AuCu3-type YSn3 (Pm-3m)
functional: AM05
min. optical phonon freq. at Γ (imag. as negative): 75.08 cm⁻¹

MgMoF6 (#163)
functional: CHGNet 0.3.0 (machine-learned potential)
min. optical phonon freq. at Γ (imag. as negative): 78.24 cm⁻¹

Zn2HfPbO6 (#146)
functional: SevenNet-0 (machine-learned potential)
min. optical phonon freq. at Γ (imag. as negative): 65.83 cm⁻¹

La5P4S (#71)
functional: r2SCAN meta-GGA
min. optical phonon freq. at Γ (imag. as negative): 73.09 cm⁻¹

Mn2GeSe4 (#121)
functional: r2SCAN meta-GGA
remark: doubtful: it relaxed to a cell whose proportions differ from the given one's by over 8%
min. optical phonon freq. at Γ (imag. as negative): 59.85 cm⁻¹

BaCdMnZn2As2O2 (#107)
functional: SevenNet-0 (machine-learned potential)
min. optical phonon freq. at Γ (imag. as negative): -39.12 cm⁻¹

Cs3InF6 (#139)
functional: SevenNet-l3i5+D3(BJ) (machine-learned potential)
min. optical phonon freq. at Γ (imag. as negative): -115.1 cm⁻¹

TiNb6 (#139)
functional: SevenNet-l3i5 (machine-learned potential)
min. optical phonon freq. at Γ (imag. as negative): 35.72 cm⁻¹

Hf6C (#162)
functional: PET-OMAD-S (machine-learned potential)
min. optical phonon freq. at Γ (imag. as negative): 88.26 cm⁻¹

perfluoronaphthalene (C10F8), at 1.5 GPa
functional: rVV10
min. optical phonon freq. at Γ (imag. as negative): 40.68 cm⁻¹

PbSbAsO6 (#149)
functional: MACE-MPA-0 (machine-learned potential)
min. optical phonon freq. at Γ (imag. as negative): 73.00 cm⁻¹

ordered Hf0.5Zr0.5B (#123)
functional: vdW-DF-C09
min. optical phonon freq. at Γ (imag. as negative): 142.0 cm⁻¹

LiNbIrTl (#216)
functional: DFT (PBEsol)
min. optical phonon freq. at Γ (imag. as negative): 148.3 cm⁻¹

CuAgHgSiSe2Te2 (C2)
functional: PET-OMat-S (machine-learned potential)
min. optical phonon freq. at Γ (imag. as negative): 16.35 cm⁻¹

C13H9NSe (P212121), at 4 GPa
functional: HSE06+D3(BJ)
remark: doubtful: the cell isn't fully relaxed
min. optical phonon freq. at Γ (imag. as negative): 33.07 cm⁻¹

RbKHgTe (#216)
functional: r2SCAN meta-GGA
min. optical phonon freq. at Γ (imag. as negative): 37.63 cm⁻¹